Calculated properties

hcp Rh (11-20) (film thickness 6.8 Å) was studied in GGA-PBE, where its density of electronic states g(E) within roughly 0.2 eV on either side of the Fermi level equals 1.998 states/eV per atom. Within rev-vdW-DF2, intermetallic Zr2Au (100) [I4/mmm] (film thickness 6.6 Å) is found to have a density of electronic states g(E) within roughly 0.2 eV on either side of the Fermi level of 1.206 states/eV per atom. intermetallic TiW2 (0001) [P-3m1] (film thickness 11.0 Å) was studied in GGA-PBEsol, where its density of electronic states g(E) within roughly 0.2 eV on either side of the Fermi level equals 1.141 states/eV per atom. intermetallic Ta2Co [I4/mcm] was studied in LDA, where its density of electronic states g(E) within roughly 0.2 eV on either side of the Fermi level equals 0.869 states/eV per atom.